First-principles data

SnZnTe2 (P63mc), isolated sheet, 3L | optB86b-vdW (remark: doubtful) | ionisation energy: 5.7 eV
Bi2Sb2TeSe5, sheet | DFT-PBEsol | ionisation energy: 5.6 eV
Fr2NiCl6 (Fm-3m), (110) surface plane, d_slab = 10.9 Å | DFT (r2SCAN) | ionisation energy: 6.9 eV
Sr2ZnPAs (Cmc21), (100) surface plane, d_slab = 4.2 Å | optB88-vdW | ionisation energy: 3.0 eV
HfZr2TiS8 (P2), sheet, 2 layers | DFT (LDA) | ionisation energy: 6.4 eV
Ge3SSeTe (Cm), (010) surface plane, d_slab = 7.9 Å | DFT-PBEsol | ionisation energy: 4.8 eV
Y2CF2 (P-3m1), (11-20) surface plane, d_slab = 10.9 Å | hybrid DFT (HSE06) | ionisation energy: 3.4 eV
LuInI6 (C2), isolated sheet, 1 layer thick | r2SCAN+D3(BJ) | ionisation energy: 6.7 eV
Hg3ZnTe4 (R3m), (11-20) surface plane, d_slab = 6.8 Å | DFT-PBEsol | ionisation energy: 5.0 eV
PdTeO3 (P21/m), sheet, 1 layer | hybrid DFT (HSE06) | ionisation energy: 5.6 eV
Hf5S8Se2 (C2/m), isolated sheet, 1 layer thick | rVV10 | ionisation energy: 6.2 eV
BaBi2O6 (Fddd), (010) surface plane, d_slab = 4.0 Å | r2SCAN+rVV10 | ionisation energy: 7.0 eV